Calculated properties

- thallium fluoride TlF [Fm-3m, #225]: r²SCAN+rVV10 density 8.86 g/cm3, ΔE vs. competing phases 64 meV atom⁻¹, cohesive energy 3.44 eV/atom; vs measured: TlF (Pbcm): cohesive energy 582 kJ/mol (heats of formation); TlF (α): density 8.36 g/cm³
- barium manganese zinc phosphide BaMnZnP<sub>2</sub> [I-4m2, #119]: r²SCANh volume 21.6 A^3/atom